Computed values

According to GGA-PBEsol, Cu$_3$TeF$_8$ (C222) has an E$_f$ of -1.46 eV/atom.